First-principles data

Crystal	Symmetry	Case	Method	Conduction-band effective mass [m₀]
elpasolite cesium sodium indium chloride	-	(001) biaxial strain, ε = +0.8%	optB88-vdW	0.44
Sc3C2Cl	P-3m1, trigonal	-	DFT (PBEsol)	0.31
Lu2Ge2O5	P-3m1, trigonal	-	rVV10	0.35
Pb2ZnF6	Immm, orthorhombic	-	rev-vdW-DF2	0.63